crystal & space group & case & theory & result \\
\hline
MgAu$_{2}$S$_{2}$ & P4$_{1}$2$_{1}$2 & - & r²SCAN+rVV10 & theoretical minimum direct band gap 2.22 eV \\
BaGa$_{5}$Si$_{3}$ & C2/m & - & r²SCAN & net spin moment 0.00 Bohr magnetons per atom \\
MoNi$_{3}$As$_{3}$ & Pbam & - & r²SCAN+rVV10 & V/N 14.1 Å3/atom \\
LuCuCo2O4 & P-3m1 & - & r²SCAN+U & shear modulus 39 GPa; modulus of elasticity 106 GPa \\
MoRe$_{4}$C$_{3}$ & P$\bar{6}$m2 & (10$\bar{1}$4) face & r²SCAN & γ$_{surf}$ 3.87 J/m² \\
Hf$_{3}$BN$_{5}$ & Pnma & - & r²SCAN & theoretical band-gap energy 1.73 eV \\
FeCrO$_{3}$ & C2/m & - & HSE06 & formation energy per atom -2.04 eV atom⁻¹ \\
AgCuO$_{2}$ & C2/m & - & HSE06 & formation energy per atom -0.27 eV atom⁻¹ \\